formula	symmetry	case	method	E_form [eV]
HfNbN2	P3m1	neutral Nb vacancy, 36-atom cell, from the pure elements	PBEsol	3.26